Computed values

molybdenum telluride (MoTe₂) in P2₁/m, for T = 600 K / r2SCAN+rVV10 (remark: metallic, and in good metals electrons carry most of the heat; the lattice part leaves out scattering by electrons, so may be too high) / lattice thermal conductivity along the a axis 6.2 W/(m K) / lattice thermal conductivity κ_l in the b direction 4.6 W/(m K) / phonon thermal conductivity parallel to c 0.47 W/(m K)
gamma-B / r2SCAN+SOC / Seebeck tensor component S_aa at 900 K without doping 420 μV K⁻¹ / undoped thermopower at 900 K with ∇T along b -135 μV K⁻¹ / Seebeck coefficient along c at zero doping and T = 900 K -384 μV K⁻¹
SrCaLaSbO₆ in Pc, for T = 600 K / DFT-r2SCAN / lattice thermal conductivity along the a axis 1.9 W/(m K) / lattice thermal conductivity κ_l in the b direction 1.7 W/(m K) / phonon thermal conductivity parallel to c 1.9 W/(m K)
Ba₂GeSe₂S₂ in P2₁/m, electrons in the conduction band / HSE06+SOC / thermoelectric power (TEP) at 900 K with doping of 1e+18 per cubic centimetre -630 μV K⁻¹ / thermoelectric power (TEP) at 900 K with doping of 1e+19 per cubic centimetre -433 μV K⁻¹ / thermoelectric power (TEP) at 900 K with doping of 1e+20 per cubic centimetre -245 μV K⁻¹ / thermoelectric power (TEP) at 900 K with doping of 1e+21 per cubic centimetre -97 μV K⁻¹